Within LAK with a full core hole on r²SCAN geometries, an O atom (neighbours Ga at 1.82 Å (which has 4 O), Zn at 1.94 Å (4 O), In at 2.04 Å (4 O)) in amorphous InGaZnO4 of low density (4.75 g/cm³) (defect-free, quenched sample 2, 1 eV broadening, energy scale calibrated to ZnO's measured peak) (remark: not checked against measurements; a learned potential made the glass) is found to have an O K-edge absorption intensity at the top of peak 1 of 2 (as a cross section) of 1.11 Mb and a σ_peak (O K-edge, 2nd of 2 peaks) of 0.48 Mb.

Within r²SCAN with half a core hole, an O atom (neighbours Ga at 1.87 Å (which has 4 O), Zn at 1.90 Å (4 O), Zn at 1.95 Å (4 O), Zn at 2.21 Å (4 O)) in amorphous In-Ga-Zn-O (In:Ga:Zn = 1:3:6) (defect-free, quenched sample 3, 1 eV broadening, energy scale calibrated to ZnO's measured peak) (remark: not checked against measurements; a learned potential made the glass) is found to have an O K-edge absorption intensity at the top of peak 1 of 2 (as a cross section) of 1.04 Mb and a σ_peak (O K-edge, 2nd of 2 peaks) of 1.44 Mb.

The mean spectrum of 8 random O atoms in amorphous In₂O₃ (defect-free, quenched sample 3, 1 eV broadening, energy scale calibrated to ZnO's measured peak) was studied in r²SCAN with half a core hole (remark: not checked against measurements; a learned potential made the glass), where its O K-edge absorption intensity at the top of peak 1 of 2 (as a cross section) equals 1.05 Mb and its σ_peak (O K-edge, 2nd of 2 peaks) equals 0.79 Mb.

An O atom (neighbours Ga at 1.89 Å (which has 4 O), In at 2.07 Å (4 O), In at 2.30 Å (6 O); 2.07 Å from the defect) at an O vacancy (charge +2; the missing O was bonded to 4 In; nearest metals In at 2.1 Å, In at 2.2 Å, In at 2.6 Å, In at 2.9 Å and In at 3.5 Å) in amorphous In-Ga-Zn-O (In:Ga:Zn = 2:1:1) (1 eV broadening, energy scale calibrated to ZnO's measured peak) was studied in r²SCAN with half a core hole (remark: not checked against measurements; a learned potential made the glass), where its O K-edge absorption intensity at the top of peak 1 of 3 (as a cross section) equals 1.21 Mb, its σ_peak (O K-edge, 2nd of 3 peaks) equals 0.79 Mb and its σ_peak (O K-edge XAS, peak 3 of 3) equals 0.91 Mb.

Within r²SCAN with half a core hole, an O atom (neighbours Zn at 2.04 Å (which has 4 O), Zn at 2.04 Å (5 O), In at 2.11 Å (6 O), In at 2.21 Å (6 O)) in amorphous In-Zn-O with In:Zn = 1:3 (defect-free, quenched sample 2, 1 eV broadening, energy scale calibrated to ZnO's measured peak) (remark: not checked against measurements; a learned potential made the glass) is found to have an O K-edge absorption intensity at the top of peak 1 of 2 (as a cross section) of 0.87 Mb and a σ_peak (O K-edge, 2nd of 2 peaks) of 1.17 Mb.

An O atom (neighbours Ga at 1.95 Å (which has 5 O), In at 2.11 Å (6 O), In at 2.16 Å (6 O)) in amorphous In-Ga oxide (In:Ga = 1:1) (defect-free, quenched sample 4, 1 eV broadening, energy scale calibrated to ZnO's measured peak) was studied in LAK with a full core hole on r²SCAN geometries (remark: not checked against measurements; a learned potential made the glass), where its O K-edge absorption intensity at the top of peak 1 of 3 (as a cross section) equals 0.99 Mb, its σ_peak (O K-edge, 2nd of 3 peaks) equals 0.84 Mb and its σ_peak (O K-edge XAS, peak 3 of 3) equals 0.34 Mb.

An O atom (neighbours Ga at 1.89 Å (which has 4 O), Zn at 2.03 Å (4 O), Ga at 2.15 Å (5 O), In at 2.17 Å (5 O)) in amorphous In-Ga-Zn-O (In:Ga:Zn = 1:1:4) (defect-free, quenched sample 3, 1 eV broadening, energy scale calibrated to ZnO's measured peak) was studied in LAK with a full core hole on r²SCAN geometries (remark: not checked against measurements; a learned potential made the glass), where its O K-edge absorption intensity at the top of peak 1 of 3 (as a cross section) equals 1.13 Mb, its σ_peak (O K-edge, 2nd of 3 peaks) equals 0.65 Mb and its σ_peak (O K-edge XAS, peak 3 of 3) equals 0.42 Mb.

Within r²SCAN with a full core hole, an O atom (neighbours Ga at 1.83 Å (which has 4 O), In at 2.24 Å (6 O), In at 2.24 Å (6 O)) in amorphous In-Ga-Zn oxide (In:Ga:Zn = 2:2:1) (defect-free, quenched sample 2, 1 eV broadening, energy scale calibrated to ZnO's measured peak) (remark: not checked against measurements; a learned potential made the glass) is found to have an O K-edge absorption intensity at the top of peak 1 of 3 (as a cross section) of 1.33 Mb, a σ_peak (O K-edge, 2nd of 3 peaks) of 0.73 Mb and a σ_peak (O K-edge XAS, peak 3 of 3) of 0.34 Mb.

An O atom (neighbours Ga at 1.87 Å (which has 5 O), Zn at 1.97 Å (3 O), Zn at 2.04 Å (4 O), In at 2.40 Å (6 O); 2.4 Å from the defect) at an O vacancy (charge 0; the missing O was bonded to 1 Ga and 3 Zn; nearest metals Zn at 1.5 Å, Zn at 1.6 Å, Zn at 1.6 Å, Ga at 2.7 Å and In at 3.5 Å) in amorphous In-Ga-Zn oxide (In:Ga:Zn = 1:2:1) (1 eV broadening, energy scale calibrated to ZnO's measured peak) was studied in r²SCAN with a full core hole (remark: not checked against measurements; a learned potential made the glass), where its O K-edge absorption intensity at the top of peak 1 of 3 (as a cross section) equals 1.31 Mb, its σ_peak (O K-edge, 2nd of 3 peaks) equals 0.77 Mb and its σ_peak (O K-edge XAS, peak 3 of 3) equals 0.56 Mb.

Within LAK with a full core hole on r²SCAN geometries, an O atom (of a hydroxyl; neighbours In at 2.18 Å (which has 6 O), In at 2.21 Å (5 O), In at 2.24 Å (6 O); H at 0.988 Å; 0.99 Å from the defect) at interstitial H (charge +1; as a hydroxyl; nearest metals In at 2.5 Å, In at 2.6 Å, In at 2.8 Å, In at 2.9 Å and In at 2.9 Å) in amorphous In-Ga-O with In:Ga = 3:1 (1 eV broadening, energy scale calibrated to ZnO's measured peak) (remark: not checked against measurements; a learned potential made the glass) is found to have an O K-edge absorption intensity at the top of peak 1 of 2 (as a cross section) of 1.15 Mb and a σ_peak (O K-edge, 2nd of 2 peaks) of 1.09 Mb.

An O atom (neighbours Zn at 1.89 Å (which has 4 O), Zn at 2.02 Å (4 O), In at 2.04 Å (5 O), Zn at 2.14 Å (4 O)) in amorphous In-Ga-Zn oxide (In:Ga:Zn = 4:2:3) (defect-free, quenched sample 4, 1 eV broadening, energy scale calibrated to ZnO's measured peak) was studied in r²SCAN with a full core hole (remark: not checked against measurements; a learned potential made the glass), where its O K-edge absorption intensity at the top of peak 1 of 3 (as a cross section) equals 0.84 Mb, its σ_peak (O K-edge, 2nd of 3 peaks) equals 0.91 Mb and its σ_peak (O K-edge XAS, peak 3 of 3) equals 0.58 Mb.

An O atom (neighbours Ga at 1.83 Å (which has 4 O), Ga at 2.06 Å (5 O), In at 2.07 Å (5 O)) in amorphous In-Ga-Zn oxide (In:Ga:Zn = 3:1:1) (defect-free, quenched sample 3, 1 eV broadening, energy scale calibrated to ZnO's measured peak) was studied in r²SCAN with a full core hole (remark: not checked against measurements; a learned potential made the glass), where its O K-edge absorption intensity at the top of peak 1 of 3 (as a cross section) equals 0.82 Mb, its σ_peak (O K-edge, 2nd of 3 peaks) equals 0.90 Mb and its σ_peak (O K-edge XAS, peak 3 of 3) equals 0.37 Mb.

Within r²SCAN with a full core hole, an O atom (neighbours Ga at 1.83 Å (which has 5 O), Zn at 1.94 Å (5 O), Zn at 2.10 Å (5 O), In at 2.17 Å (6 O)) in amorphous In-Ga-Zn-O (In:Ga:Zn = 4:1:1) (defect-free, quenched sample 2, 1 eV broadening, energy scale calibrated to ZnO's measured peak) (remark: not checked against measurements; a learned potential made the glass) is found to have an O K-edge absorption intensity at the top of peak 1 of 3 (as a cross section) of 0.88 Mb, a σ_peak (O K-edge, 2nd of 3 peaks) of 0.80 Mb and a σ_peak (O K-edge XAS, peak 3 of 3) of 0.90 Mb.

An O atom (neighbours Ga at 1.88 Å (which has 5 O), Ga at 1.91 Å (5 O), Ga at 1.99 Å (5 O)) in amorphous Ga₂O₃ (defect-free, quenched sample 1, 1 eV broadening, energy scale calibrated to ZnO's measured peak) was studied in LAK with a full core hole on r²SCAN geometries (remark: not checked against measurements; a learned potential made the glass), where its O K-edge absorption intensity at the top of peak 1 of 4 (as a cross section) equals 0.98 Mb, its σ_peak (O K-edge, 2nd of 4 peaks) equals 0.72 Mb, its σ_peak (O K-edge XAS, peak 3 of 4) equals 0.99 Mb and its O K-edge XAS intensity at the top of peak 4 of 4 (as a cross section) equals 0.39 Mb.

Within r²SCAN with a full core hole, an O atom (neighbours Zn at 1.95 Å (which has 4 O), Zn at 1.97 Å (5 O), Zn at 2.16 Å (5 O), In at 2.17 Å (6 O)) in amorphous In-Zn oxide (In:Zn = 1:1) (defect-free, quenched sample 3, 1 eV broadening, energy scale calibrated to ZnO's measured peak) (remark: not checked against measurements; a learned potential made the glass) is found to have an O K-edge absorption intensity at the top of peak 1 of 3 (as a cross section) of 0.84 Mb, a σ_peak (O K-edge, 2nd of 3 peaks) of 0.79 Mb and a σ_peak (O K-edge XAS, peak 3 of 3) of 0.67 Mb.

An O atom (neighbours Ga at 1.84 Å (which has 4 O), In at 2.08 Å (5 O), In at 2.13 Å (5 O)) in amorphous In-Ga-Zn-O (In:Ga:Zn = 10:1:1) (defect-free, quenched sample 1, 1 eV broadening, energy scale calibrated to ZnO's measured peak) was studied in r²SCAN with half a core hole (remark: not checked against measurements; a learned potential made the glass), where its O K-edge absorption intensity at the top of peak 1 of 2 (as a cross section) equals 1.08 Mb and its σ_peak (O K-edge, 2nd of 2 peaks) equals 0.78 Mb.

An O atom (neighbours Ga at 1.94 Å (which has 4 O), Ga at 1.94 Å (4 O), Zn at 2.11 Å (4 O), In at 2.24 Å (5 O); 3.72 Å from the defect) at an O vacancy (charge +2; the missing O was bonded to 2 In, 1 Ga and 1 Zn; nearest metals Ga at 2.1 Å, In at 2.3 Å, Zn at 2.5 Å, In at 2.7 Å and Ga at 3.6 Å) in amorphous In-Ga-Zn oxide (In:Ga:Zn = 1:3:2) (1 eV broadening, energy scale calibrated to ZnO's measured peak) was studied in r²SCAN with a full core hole (remark: not checked against measurements; a learned potential made the glass; includes a lasting rearrangement of the glass), where its O K-edge absorption intensity at the top of peak 1 of 2 (as a cross section) equals 1.27 Mb and its σ_peak (O K-edge, 2nd of 2 peaks) equals 0.43 Mb.